DFT results

DFT (r2SCAN) run on NaGeTaO5 in #15 finished: quadrupole coupling size (Ge) = 9.07 MHz, highest NQR line (Ge) = 1.44 MHz, field gradient Vzz (Ta) = -19.3 ×10²¹ V/m², field gradient's asymmetry (Ta) = 0.60, quadrupole coupling size (Ta) = 1480 MHz, highest NQR line (Ta) = 305 MHz
DFT (r2SCAN) run on In2CoSc5 in #55 finished: volume = 21.5 Å³/atom